Computed values

PBEsol gives the (100) surface of ZrGa3 (I4/mmm) (7.8 Å film) a mean density of states in a window of roughly ±0.2 eV centred on EF of 0.674 states/eV per atom.
PBEsol gives the (001) surface of Ta2HfSi6 (C222) (13.3 Å film) a mean density of states in a window of roughly ±0.2 eV centred on EF of 0.441 states/eV per atom.
PBE gives the (1 0 0) surface of BaFe2PAs (I4mm, no. 107) (film thickness 5.7 Å) (remark: doubtful) a mean density of states in a window of roughly ±0.2 eV centred on EF of 1.191 states/eV per atom.
PBE predicts that the (110) surface of Sc2PtZn (Fm-3m) (6.9 Å film) has a mean density of states in a window of roughly ±0.2 eV centred on EF of 0.888 states/eV per atom.
Measurements on LaMnSi2 (Cmcm) find an ordered moment of 2.07 μB (TbFeSi2 type, for Mn, neutron diffraction). RPBE gives LaMnSi2 (Cmcm) a mean density of states in a window of roughly ±0.2 eV centred on EF of 0.388 states/eV per atom, a spin polarisation of the electronic states near the Fermi level of -14.86 % and a largest atomic spin magnetic moment of 1.982 Bohr magnetons.
PBE gives the (1 0 0) surface of NiFe (C2/m, no. 12) (film thickness 12.4 Å) a mean density of states in a window of roughly ±0.2 eV centred on EF of 1.016 states/eV per atom, a spin polarisation of the electronic states near the Fermi level of -66.71 % and a largest atomic spin magnetic moment of 2.829 Bohr magnetons.
LDA predicts that copper has a mean density of states in a window of roughly ±0.2 eV centred on EF of 0.296 states/eV per atom and an average vF of 10.97 10⁵ m/s.
PBEsol gives the (1 1 1) surface of L12 TaCo3 (film thickness 4.1 Å) a mean density of states in a window of roughly ±0.2 eV centred on EF of 1.875 states/eV per atom.
rev-vdW-DF2 gives a sheet of 3R-NbS2 (R3m) (1 layer) a mean density of states in a window of roughly ±0.2 eV centred on EF of 0.928 states/eV per atom.
PBE predicts that the (11-20) surface of AuCoAs2 (P-3m1, no. 164) (film thickness 5.8 Å) has a mean density of states in a window of roughly ±0.2 eV centred on EF of 0.848 states/eV per atom.
r2SCAN predicts that the (001) surface of V2NbTa2C5 (Immm) (15.3 Å film) has a mean density of states in a window of roughly ±0.2 eV centred on EF of 0.510 states/eV per atom.
PBEsol predicts that the (0 1 0) surface of ordered Hf0.4Zr0.6N (Immm, no. 71) (film thickness 4.5 Å) has a mean density of states in a window of roughly ±0.2 eV centred on EF of 0.479 states/eV per atom.
PBEsol predicts that the (1 0 0) surface of Ru2CuAl (Pmn2_1, no. 31) (film thickness 6.5 Å) has a mean density of states in a window of roughly ±0.2 eV centred on EF of 0.849 states/eV per atom.
WC predicts that the (0 1 0) surface of ordered W0.75Mo0.25 (Cmmm, no. 65) (film thickness 6.7 Å) (remark: doubtful) has a mean density of states in a window of roughly ±0.2 eV centred on EF of 0.877 states/eV per atom.
PBEsol predicts that ordered W0.5Mo0.5 (Cmmm, no. 65) has a mean density of states in a window of roughly ±0.2 eV centred on EF of 0.539 states/eV per atom and an average vF of 7.775 10⁵ m/s.
optB88-vdW gives rutile-type ruthenium dioxide a mean density of states in a window of roughly ±0.2 eV centred on EF of 0.589 states/eV per atom.
PBE+D3(BJ) gives a sheet of TiSn2SSe5 (Cm) (2 layers) a mean density of states in a window of roughly ±0.2 eV centred on EF of 0.236 states/eV per atom.
r2SCAN predicts that the (10-10) surface of InSn (P6_3/mmc, no. 194) (film thickness 8.0 Å) has a mean density of states in a window of roughly ±0.2 eV centred on EF of 0.565 states/eV per atom.
PBE gives the (100) surface of Nb2W2Mo (C2/m) (19.7 Å film) a mean density of states in a window of roughly ±0.2 eV centred on EF of 0.682 states/eV per atom.
PBEsol gives a (100) thin film of Au5Ag (approximately 14 Å thick, {111} in cubic notation, with palladium replacing the outermost gold) (remark: doubtful) a mean density of states in a window of roughly ±0.2 eV centred on EF of 0.527 states/eV per atom.
PW91 predicts that Au3Cd2 (C2/m, no. 12) has a mean density of states in a window of roughly ±0.2 eV centred on EF of 0.268 states/eV per atom.
PBE gives the (110) surface of Ta (Im-3m) (9.3 Å film) a mean density of states in a window of roughly ±0.2 eV centred on EF of 1.324 states/eV per atom.
optB88-vdW predicts that the (1 0 0) surface of rutile molybdenum dioxide (film thickness 9.3 Å) (remark: doubtful: the run may have ended in a false, metastable or unconverged electronic or spin state) has a mean density of states in a window of roughly ±0.2 eV centred on EF of 0.879 states/eV per atom, a spin polarisation of the electronic states near the Fermi level of 6.84 % and a largest atomic spin magnetic moment of 1.000 Bohr magnetons.
PBEsol gives the (001) surface of B20 MnSi (P213) (4.5 Å film) a mean density of states in a window of roughly ±0.2 eV centred on EF of 0.647 states/eV per atom, a spin polarisation of the electronic states near the Fermi level of -21.20 % and a largest atomic spin magnetic moment of 2.885 Bohr magnetons.